DFT results

crystal	case	theory	remark	IR intensity per cell with the field normal to the surface [km/mol]
Q³ α-cristobalite SiO$_2$(101) surface (4.9 SiOH nm⁻²)	band of the bend of CH bonded to two C and Ru (mixed with the Si-O stretch of OH bonded to Ru and Si; the 5th highest in wavenumber of 5 such; 7 modes per cell) at the reacting site after the step O-H* + RuCp2 → O-Ru(C5H5)* + CpH, supercell cross-section 1.6 nm²	DFT-PBEsol	not checked against measurements; the product may have lower forms	94